DFT results

[r2SCAN meta-GGA] amorphous InGaZnO4 (cooled at 3 K/ps), O atom (bonded to 1 In, 1 Ga and 1 Zn; 3.83 Å from the defect) at interstitial H (charge -1; as a hydroxyl; nearest metals Ga at 2.3 Å, Zn at 2.5 Å, Zn at 2.6 Å, In at 3.0 Å and Zn at 3.1 Å) (remark: not checked against measurements; a learned potential made the glass; it may ionize in a larger cell; metals trap two of the electrons, and in HSE06 such forms are almost never as stable as charge +1; without the cell's charged background, about 0.2 eV higher per unit of positive charge; with the core hole its sign may differ): ΔEB(O 1s, initial state) with respect to the pristine-film O average = 0.19 eV, initial-state O 1s core-level shift (CLS) from the same atom's binding energy in the pristine structure = -0.12 eV